First-principles data

CsAuF3 [C2/m] | r2SCAN | conduction-band density-of-states effective mass 3.5 m₀ | effective density of states in the conduction band at 300 K 1.7e+20 per cm³ | spacing of the two lowest CBs 2.62 eV | effective hole mass 1.4 m₀ | density of states effective mass of holes 4.3 m₀ | N_V (300 K) 2.2e+20 per cm³
tetragonal Ru₂ThGe₂ [I4/mmm, #139] | r2SCAN | unscreened free-electron (Drude) plasma energy 4.32 eV | minimum Drude plasma frequency over polarization directions 3.33 eV | energy of the lowest plasmon mode 16.37 eV | absorptance averaged over the solar spectrum in the opaque limit 51 % | fraction of daylight transmitted by a 10-nm-thick film 27 % | bandwidth of hyperbolic dispersion 0.00 eV